{"formula": "CuFeOSe", "sg": "P3m1", "xc": "PBE", "remark": "not the ground state", "unit cell dimension a [Å]": 3.481, "lattice constant c [Å]": 5.985, "ρ [g cm⁻³]": 5.668, "mean nearest-neighbor separation [Å]": 2.095, "shortest interatomic distance [Å]": 1.985}
{"formula": "Zn6S5Se", "sg": "P3m1", "case": "Cl substituting for S (site 3 of 5), 1 in 20", "xc": "PBEsol", "unit cell dimension a [Å]": 3.838, "⟨dNN⟩ (dopant site, 4-fold coordination) [Å]": 2.512}
{"formula": "WVS2Se2", "sg": "P3m1, No. 156", "case": "P-on-S substitution (P_S) (next to 3 V), P doping level: 25%", "xc": "r2SCAN+D3(BJ)", "unit cell dimension a [Å]": 3.247, "lattice constant c [Å]": 12.49, "⟨dNN⟩ (dopant site, 3-fold coordination) [Å]": 2.309, "relative variation of the volume per atom [%]": 0.107}
{"formula": "2H-LiNbS2", "sg": "P63/mmc", "case": "Br substituting for S, 6.25% Br", "xc": "PBE", "unit cell dimension a [Å]": 3.372, "lattice constant c [Å]": 13.08, "⟨dNN⟩ (dopant site, 6-fold coordination) [Å]": 2.675, "relative variation of the volume per atom [%]": 1.303}